Calculated properties

low-density amorphous InGaZnO4 (5.53 g/cm³), In atom (bonded to 6 O at 2.15 to 2.45 Å), defect-free quenched configuration #6 by LAK on r2SCAN geometries (remark: such values missed their lab check, which had only other elements; a learned potential made the glass) => ¹¹⁵In quadrupolar coupling constant C_Q 212 MHz